DFT results

The reaction Si-F + H2 → Si-H + HF of one molecule with one Si-F bond in Si₃₆F₈O₆₈ model of FSG (SiOF) containing 7 atom % F (at the bond with the lowest transition state found) was studied in r2SCAN+rVV10 (remark: barely checked against measurements; the glass is a bond-switching model; probably about 0.2 eV too low, to judge by coupled cluster on molecules), where its ΔE‡ relative to the molecule's lowest minimum beside the bond equals 2.58 eV.
Within RPBE//r2SCAN+rVV10, the reaction Si-H* + AlMe3 → Si-AlMe2* + CH4 (ligand exchange on a hydrogen-ended surface) on Si(100)-(2×1), with one H on each dimer atom (1.18 nm² cell) (remark: not checked against measurements) is found to have an activation barrier relative to the adsorbed state of 0.99 eV, a transition-state energy relative to the separated reactants of 1.22 eV, an E_a,rev (from adsorbed products) of 1.44 eV and an energetic span δE, max(E_j − E_i) with state j after state i, desorption included of 1.22 eV.
The reaction O-H* + O-InMe2* → (O)2InMe* + CH4 (later ligand exchange; following O-H* + InMe3 → O-InMe2* + CH4; the grafted In is bonded to one O of the surface) on amorphous SiO₂ with a surface OH concentration of 4.1 per nm² (1.45 nm² cell) was studied in r2SCAN+rVV10 (remark: this method missed its lab check on barriers; one patch of a glass that a learned potential made), where its activation barrier equals 0.96 eV and its E_a,rev (from adsorbed products) equals 1.01 eV.
Within RPBE//r2SCAN+rVV10, the reaction C6H6 → C6H5* + H* (by C-H scission) on clean copper (111) surface (0.88 nm² cell) (remark: r2SCAN+rVV10 missed its lab check on barriers) is found to have an activation energy from the adsorbed state of 1.78 eV and a transition-state energy relative to the separated reactants of 2.37 eV.
The reaction Ga(C2H5)3(g) → Ga(C2H5)2* + C2H5* (dissociative adsorption) at the two atoms of one dimer (bare As and bare As) on clean (001) surface of GaAs in the β2(2×4) structure (the dimer is a top one, 2.55 nm² cell) was studied in rev-vdW-DF2//r2SCAN+rVV10 (remark: r2SCAN+rVV10 missed its lab check on barriers), where its activation barrier relative to the adsorbed state equals 1.12 eV, its transition-state energy relative to the separated reactants equals 0.38 eV, its reverse barrier height E_b,rev equals 1.75 eV and its ΔE‡_overall, largest rise from any state to a subsequent one equals 1.12 eV.
The reaction HfCl4 → HfCl3* + Cl* (dissociative adsorption) on bare RuO2(110) (1.18 nm² cell) was studied in rev-vdW-DF2//r2SCAN+rVV10 (remark: r2SCAN+rVV10 missed its lab check on barriers; a higher saddle may lie on the way; its electronic state is in doubt; r2SCAN+rVV10's magnetism here may be an artefact), where its activation barrier relative to the adsorbed state equals 0.62 eV, its transition-state energy relative to the separated reactants equals -2.46 eV and its reverse barrier height E_b,rev equals 0.06 eV.
Within r2SCAN+rVV10, the etch step *AlF2 + *F → AlF3(g) (the Al is an adatom, and takes F from the terrace) on Al(111) with 3.6 F/nm² on the terrace (1.10 nm² cell) (remark: not checked against measurements; a higher saddle may lie on the way) is found to have an activation barrier of 0.19 eV, a reverse activation barrier relative to the adsorbed products of 0.44 eV and a highest overall barrier between any state and a later state, with the desorption step counted of 0.96 eV.
The reaction AlMe2* → AlMe* + Me* (further dissociation; following AlMe3 → AlMe2* + Me*; the grafted Al is bonded to four W of the surface) on bare W(110) (1.13 nm² cell) was studied in RPBE//r2SCAN+rVV10 (remark: not checked against measurements), where its activation barrier relative to the start of the reaction pathway equals 0.02 eV and its reverse barrier height E_b,rev equals 0.25 eV.
The reaction PH2* → PH* + H* (decomposition of an adsorbed fragment; the group's H moves to a surface Ge atom that is two bonds from its site, and its P atom bonds to a surface Ge atom that is two bonds from its site) at the two atoms of one dimer (Ge-PH2 and Ge-H) on clean Ge(001)-(2×1) apart from the reaction site (2.56 nm² cell) was studied in rev-vdW-DF2//r2SCAN+rVV10 (remark: r2SCAN+rVV10 missed its lab check on barriers; a bare dimer is flat rather than buckled in some state; a spin crossing wasn't calculated), where its activation barrier equals 1.36 eV and its reverse barrier height E_b,rev equals 0.63 eV.
The reaction Mo(NtBu)2(NMe2)2 → C12H29MoN4* + H* (by C-H scission, with the H going to the surface's N; Mo(NtBu)2(NMe2)2 = bis(tert-butylimido)bis(dimethylamido)molybdenum) on clean TiN (100) facet (1.78 nm² cell) was studied in rev-vdW-DF2//r2SCAN+rVV10 (remark: r2SCAN+rVV10 missed its lab check on barriers; other bonds change too), where its activation energy from the adsorbed state equals 1.84 eV and its transition-state energy relative to the separated reactants equals -1.67 eV.
Within ωB97M-V//r2SCAN+rVV10 with a CCSD(T) cluster correction, the reaction O-H* + SiMe3(NMe2) → O-SiMe3* + HNMe2 (first ligand exchange) on 4H-SiC(0001), with one OH on each top Si atom (0.98 nm² cell) (remark: r2SCAN+rVV10 missed its lab check on barriers; on the hexagonally stacked one of this polytype's two terraces) is found to have an activation barrier relative to the adsorbed state of 1.69 eV, a transition-state energy relative to the separated reactants of 1.03 eV, an E_a,rev (from adsorbed products) of 2.18 eV and an energetic span δE, max(E_j − E_i) with state j after state i, desorption included of 1.69 eV.
Within HSE06-D3(BJ)//r2SCAN+rVV10, the reaction HfCpCl3 → Hf(C5H5)Cl2* + Cl* (with one of the surface's OH pulled off it and onto the Hf, so that the unit has no bond to the surface; HfCpCl3 = trichloro(cyclopentadienyl)hafnium) on OH-covered Cu₂O(100) (5.6 bridging OH per nm²), a model for native Cu oxide (1.43 nm² cell) (remark: r2SCAN+rVV10 missed its lab check on barriers; an approximate top, which may be no true saddle; includes a rearrangement of the surface) is found to have an activation energy from the adsorbed state of 0.15 eV.
Within RPBE//r2SCAN+rVV10, the reaction Al(CH3)3(g) → Al(CH3)2* + CH3* (dissociative adsorption; Al(CH3)2 goes to the N rest atom and CH3 to the Ga adatom) at an adatom and the nearest rest atom (bare Ga and bare N) on clean GaN(0001̄)-(2×2) surface with Ga adatoms (1.05 nm² cell) (remark: r2SCAN+rVV10 missed its lab check on barriers; a barrierless path may exist) is found to have an activation barrier relative to the adsorbed state of 0.03 eV, a transition-state energy relative to the separated reactants of -1.18 eV and a reverse barrier height E_b,rev of 1.33 eV.
The ligand transfer F* + SiCl4 → Cl* + SiFCl3, which hands Cl to the added Al atom (originally bonded to 5 F) on α-AlF3(01-12) with one added AlF3 unit (1.92 nm² cell) was studied in r2SCAN+rVV10 (remark: this method missed its lab check on barriers; a higher saddle may lie on the way; the barrier may be largely the molecule's release from another site), where its activation barrier relative to the adsorbed state equals 1.25 eV, its transition-state energy relative to the separated reactants equals 0.54 eV and its reverse activation barrier relative to the adsorbed products equals 0.97 eV.
Within HSE06-D3(BJ)//r2SCAN+rVV10, the etch step CF4(g) → CF3 (on 1 O) + F (on 2 In) (CF4 breaking its C-F bond) on clean bixbyite-type In₂O₃(111) (1.78 nm² cell) (remark: not checked against measurements) is found to have an activation barrier relative to the adsorbed reactants of 2.36 eV, a transition-state energy relative to the separated reactants of 2.13 eV, a back-reaction barrier of 4.26 eV and an effective activation energy E_a,eff (greatest rise from any state to any later state) of 2.36 eV.
Within rev-vdW-DF2//r2SCAN+rVV10, the reaction O-H* + Zr(NEtMe)4 → O-Zr(NEtMe)3* + HNEtMe (first ligand exchange) on hydroxylated monoclinic ZrO₂(1̄11) with 4.5×10¹⁴ cm⁻² bridging OH groups (1.33 nm² cell) (remark: r2SCAN+rVV10 missed its lab check on barriers; crowded by its periodic images) is found to have an activation barrier relative to the adsorbed state of 0.15 eV, a transition-state energy relative to the separated reactants of -1.59 eV and an E_a,rev (from adsorbed products) of 0.92 eV.
Within r2SCAN on r2SCAN+rVV10 geometries, the reaction Si-OH + HF → Si-F + H2O of one molecule with one Si-OH bond in amorphous Si₃₆O₇₅H₆ cell representing SiO₂ with one OH per six silicon atoms (at the bond with the lowest transition state found) (remark: barely checked against measurements; the glass is a bond-switching model; probably about 0.2 eV too low, to judge by coupled cluster on molecules) is found to have a ΔE‡ relative to the molecule's lowest minimum beside the bond of 0.93 eV.
The reaction N-H* + N-SiH2Cl* → (N)2SiH2* + HCl (later ligand exchange; following N-H* + SiH2Cl2 → N-SiH2Cl* + HCl; the grafted Si is bonded to one NH of the surface) on β-Si3N4(0001) with 6.0 NH2 and 6.0 NH per nm² (1.50 nm² cell) was studied in ωB97M-V//r2SCAN+rVV10 with a CCSD(T) cluster correction (remark: r2SCAN+rVV10 missed its lab check on barriers; may be largely strain), where its activation barrier equals 1.82 eV.
Within rev-vdW-DF2//r2SCAN+rVV10, the etch step (*Ge)(*GeH)(*Si)SiF + HF(g) + H2O(g) → (*Ge)(*GeH)SiF2 + *SiH + H2O(g) (HF breaking the Si-Si back bond, with H2O as the proton's relay) on Si0.5Ge0.5(100)-(2×1), with one H on each dimer atom (at the Si that starts bonded to F at 1.61, Si at 2.36, Ge at 2.40 and Ge at 2.46 Å, whose 2.36 Å bond breaks, 1.22 nm² cell) (remark: r2SCAN+rVV10 missed its lab check on barriers; one random arrangement of the alloy) is found to have an activation barrier relative to the adsorbed reactants of 1.17 eV, a transition-state energy relative to the separated reactants of 0.29 eV and an E_a,rev (from adsorbed products) of 1.44 eV.